We ran r2SCAN on ZnLaCa in I4mm ([100] axis strained uniaxially by -0.8%) and found that its lattice constant c is 13.74 Å, its density is 4.427 g/cm³, its mean distance to the nearest neighbour is 3.168 Å, its shortest distance from Zn to its first shell of neighbours is 3.164 Å, its longest distance from Zn to its first shell of neighbours is 3.175 Å and its mean transverse strain is 0.203 %.
We ran AM05 on Cu7TlO4 in C2/m and found that its hole mass (harmonic mean over directions) is 0.546 m_e.
We ran HSE06 on AlZn3ScO6 in R3m (at 1.5 GPa) and found that its calculated band gap is 3.90 eV.
We ran rev-vdW-DF2 on Pt2TaS3Se3 in Cm (biaxial ε∥ = +1.2%, (100) plane) and found that its volume is 20.6 Å³/atom.
We ran r2SCAN on CsCl3 in R-3m and found that its lowest optical phonon at the zone centre (negative if imaginary) is 34.50 cm⁻¹.
When 1T-VTe2 ([0001] axis strained uniaxially by +0.5%) is calculated with rev-vdW-DF2, the mean transverse strain is -0.114 %.
We ran rev-vdW-DF2 on HgSiS in P3m1 and found that its elastic constant C33 is 29.02 GPa, its elastic constant C44 is 0.81 GPa and its Poisson's ratio (Hill average) is 0.342.
When Bi6S2Te7 in C2/m (biaxial ε∥ = -4.5%, (100) plane) is calculated with r²SCAN+D3(BJ), the energy relative to the unstrained cell is 16.84 meV/atom and the mean in-plane stress, positive in tension is -1.080 GPa.
We ran r2SCAN on Ni7PtSn8 in P-3m1 and found that its energy of formation is -0.26 eV/atom.
We ran PBEsol+DMFT on In2Ni3Te2 in C2/m and found that its largest lasting moment of a d shell in the paramagnet is 0.058 μB, its largest instantaneous moment of a d shell is 0.963 μB and its mass enhancement of the quasiparticles is 1.217.
We ran r²SCAN+rVV10 on cubic TaPb2ScO6 in Fm-3m (remark: doubtful: it includes the strain energy of another functional's geometry) and found that its energy of formation is -2.69 eV/atom.
We ran r2SCAN on Sc4La4Ge4CN in Cmmm ([100] axis strained uniaxially by +2.4%) and found that its lattice constant a is 6.445 Å, its lattice constant b is 15.93 Å, its lattice constant c is 6.273 Å, its density is 5.425 g/cm³, its mean distance to the nearest neighbour is 2.569 Å and its shortest distance from Sc to its first shell of neighbours is 2.236 Å.
We ran r2SCAN on InAl3SbAs3 in P3m1 and found that its hole mass (harmonic mean over directions) is 0.249 m_e, its shear modulus (Hill average) is 35.51 GPa, its Young's modulus (Hill average) is 90.07 GPa, its elastic constant C11 is 115.9 GPa and its elastic constant C12 is 43.25 GPa.
When Cr3Mn in Cmcm is calculated with PBEsol, the density is 8.016 g/cm³, the mean distance to the nearest neighbour is 2.406 Å, the lattice constant a is 5.594 Å, the lattice constant b is 7.906 Å, the lattice constant c is 3.952 Å and the mean distance from the Mn site to its 14 nearest neighbours is 2.578 Å.
When Al2WTi2 in C2/m (at 15 GPa) is calculated with PBEsol, the volume is 14.4 Å³/atom.
When Cu2Cr3TaS8 in R-3m (spins parallel) is calculated with HSE06, the net moment is 0.64 μB/atom.